Within scalar-relativistic r2SCAN, an isolated pair of neutral As and Y atoms (lowest electronic state found, positive if the Y end is positive) is found to have a dipole moment at a separation of 1.3 Å of 1.51 D, a dipole moment at a separation of 1.4 Å of 1.77 D, a dipole moment at a separation of 1.5 Å of 0.00 D, a dipole moment at a separation of 1.6 Å of 1.10 D, a dipole moment at a separation of 1.8 Å of 2.70 D and a dipole moment at a separation of 2 Å of 5.21 D.